CaAu6In2 (C2/m) by r2SCAN → DOS at the Fermi level 0.24 per eV per atom
LaCuZn (Pmma) by r2SCAN → DOS at the Fermi level 0.74 per eV per atom
Au6ZnIn (P4/mmm) by r2SCAN → DOS at the Fermi level 0.32 per eV per atom
BaRh3GeB (Cmcm) by r2SCAN → DOS at the Fermi level 0.33 per eV per atom
Sr2Pd3AgIn4 (P-4m2) by r2SCAN → DOS at the Fermi level 0.49 per eV per atom
Ba8RhPdAu2 (P2/m) by r2SCAN → DOS at the Fermi level 0.47 per eV per atom
MnIr4CuGa2 (P4/mmm) by r2SCAN → DOS at the Fermi level 0.44 per eV per atom
NiPd3Sb12 (R-3) by r2SCAN+rVV10 → DOS at the Fermi level 0.56 per eV per atom
MnRhPt6 (P4/mmm) by r2SCAN → DOS at the Fermi level 1.29 per eV per atom
SrLa3Pt8 (R3m) by r2SCAN → DOS at the Fermi level 0.52 per eV per atom
Ba2Sr5Sb3O2 (I4/mmm) by r2SCAN+rVV10 → DOS at the Fermi level 0.40 per eV per atom
La2ScSb2 (P4/mbm) by r2SCAN+rVV10 → DOS at the Fermi level 0.86 per eV per atom